{"compound": "GaInS2", "space_group": "R3m", "system": "-2% isotropic strain within the (0001) plane", "method": "SevenNet-l3i5+D3(BJ) (machine-learned potential)", "cell volume per atom [A^3/atom]": 23}